Simulation summary

compound; space group; case; theory; remark; result
ZnTe:Ga (F-43m, N_Ga = 2.8×10²⁰ cm⁻³, 1.56% of Zn sites); -; neutral dopant repeated periodically, cell clamped at the dopant-free r2SCAN+rVV10 lattice, SO coupling ignored; r²SCAN; "not checked against measurements; its carriers are neither clearly free nor bound"; CBM-referenced L-valley energy of the dopant-free host 0.355 eV
monoclinic HfO2; P21/c; La–Zr complex (La_Hf–Zr_Hf), total magnetic moment 1 μB for q = 0 and 0 μB for q = -1; r²SCAN; such energies were too low in their lab check; vertical optical emission energy, conduction band to defect, charge 0 before capture 3.24 eV
slab model of the orthorhombic Pca21 Hf0.5Zr0.5O2 (101) surface (free-standing, 8 cation layers); -; polar axis along c, alternating Hf and Zr planes, 1 HF adsorbed per 37 Å² surface cell on each side; one-shot HSE06 on r2SCAN+rVV10 orbitals and geometries; "this method missed its lab check; it may have no barrier to the lower form; sensitive to the arrangement of H; only metastable; the k-mesh can miss a band edge"; "bulk-referenced ionization potential of the positively polarized surface 7.44 eV; ionisation energy I from bulk Ev at the surface with negative bound charge 9.65 eV"
reaction IrCp(CO)2* + O* → Ir(CO)2* + cyclo[CH(O)CHCHCHCH]* on Ir(100); -; -; rev-vdW-DF2; "this method puts whole depositions too far uphill; an adsorbate's ring lies on the surface, and has nearly left its metal"; ΔrE for separately adsorbed species 0.12 eV